We ran PBEsol on a Cs-for-Ba substitution (Cs<sub>Ba</sub>) in BaIrGe [P2<sub>1</sub>3, cubic] (substituted fraction x = 1/8) and found that its substitution energy is 2.0 eV.
We ran HSE06 on a vanadium-for-Cu substitution in stannite CZTSe (substituted fraction x = 1/8) (remark: doubtful: it includes the strain energy of another functional's geometry) and found that its substitution energy is 0.3 eV.
When an Au-for-Rh substitution (Au<sub>Rh</sub>) in VRh<sub>2</sub>Ga [P4/mmm, tetragonal] (substituted fraction x = 1/16) is calculated with PBEsol, the substitution energy is 1.0 eV.
We ran r2SCAN on an As-for-Ge substitution (As<sub>Ge</sub>) (site 4 of 5) in SnGe<sub>5</sub> [P6<sub>3</sub>mc, hexagonal] (substituted fraction x = 1/40) (remark: doubtful) and found that its substitution energy is 0.4 eV.
When Sn substituting for Ge in thortveitite-type Sc2Ge2O7 [C2/m] (1 in 6) is calculated with r2SCAN, the substitution energy is 1.1 eV.
When a Zr-for-Mo substitution (Zr<sub>Mo</sub>) in MoAl<sub>5</sub> [P6<sub>3</sub>22, hexagonal] (substituted fraction x = 1/8) is calculated with PBEsol (remark: doubtful), the substitution energy is 0.3 eV.
We ran HSE06 on Zr substituting for Sc in Sc2NiAl8 [P4/mmm] (1 in 8) and found that its substitution energy is -0.2 eV.
We ran r2SCAN on Pb substituting for Sn in Cd2SnO4 [Pbam] (1 in 4) and found that its substitution energy is 2.6 eV.
We ran r2SCAN on a Si-for-As substitution (Si<sub>As</sub>) (site 3 of 3) in In<sub>6</sub>AlPAs<sub>6</sub> [Imm2, orthorhombic] (substituted fraction x = 1/12) and found that its substitution energy is 1.8 eV.
We ran HSE06 on a Cd-for-vanadium substitution (Cd<sub>V</sub>) in C15 TaV<sub>2</sub> (substituted fraction x = 1/16) and found that its substitution energy is 1.1 eV.
When an As-for-Al substitution (As<sub>Al</sub>) in Ti<sub>2</sub>AlN [P6<sub>3</sub>/mmc, hexagonal] (substituted fraction x = 1/8) is calculated with LDA (remark: doubtful: it includes the strain energy of another functional's geometry), the substitution energy is -0.4 eV.
We ran r2SCAN on Cu substituting for Mg (site 1 of 5) in Mg15Y [P-6m2] (1 in 45) and found that its substitution energy is 0.5 eV.